Calculated properties

## Mg5Ag4Au [P4/mmm, #123]
r²SCAN results
position of the reflectivity dip: 670 nm
dip reflectivity R_dip: 70 %

## BaYAgTe3 [Cmcm, #63]
HSE06 results
calculated smallest valence-to-conduction band separation at the same k-point: 1.68 eV
calculated band gap with SOC: 1.09 eV
calculated minimum vertical band gap in the presence of SOC: 1.48 eV

## Ba2RhZn [R3m, #160]
r²SCAN+rVV10 results
N(E_F): 0.74 per eV per atom

## BaMnNpO5 [C2/c, #15]
r²SCAN+U results
VBM offset between the two spin channels: 1.19 eV
spin splitting between the conduction band edges: 0.57 eV